compound  symmetry  case  theory  result
Fe2PdNi5  Pbam  +1% biaxial strain in the (001) plane, other dimensions held  MACE-MPA-0 (machine-learned potential)  E_strain 3.121 meV atom⁻¹; mean biaxial stress (tension positive) 4.115 GPa
Ca5Bi2O2  P4/mmm  +1.2% biaxial strain in the (001) plane  PET-MAD-S 1.6 (machine-learned potential)  E_strain 2.727 meV atom⁻¹; mean biaxial stress (tension positive) 1.471 GPa
B6Co21Mn2  Fm-3m  -1.5% equibiaxial strain in (001)  PET-OMat-S (machine-learned potential)  E_strain 5.754 meV atom⁻¹; mean biaxial stress (tension positive) -6.497 GPa
AlPo2Tl  I4/mcm  +1.5% equibiaxial strain in (001)  rSCAN  E_strain 1.899 meV atom⁻¹; mean biaxial stress (tension positive) 0.613 GPa
AuGeInS2Se2  C2  uniaxially strained by -1.6% along [100]  PET-OMat-S (machine-learned potential)  E_strain 1.372 meV atom⁻¹; uniaxial stress σ (positive in tension) -1.115 GPa
Cs2S3Si  C2/m  uniaxially strained by +1% along [100]  r2SCAN  E_strain 0.197 meV atom⁻¹; uniaxial stress σ (positive in tension) 0.234 GPa
Ba2FeO6Ru  Fm-3m  +1.5% uniaxial deformation along [111], cell otherwise fixed  PET-OMat-S (machine-learned potential)  E_strain 2.466 meV atom⁻¹; uniaxial stress σ (positive in tension) 3.864 GPa
Ag3SSe3Ta  R3m  +1% equibiaxial strain in (11-20)  PET-OMat-S (machine-learned potential)  E_strain 0.704 meV atom⁻¹; mean biaxial stress (tension positive) 0.366 GPa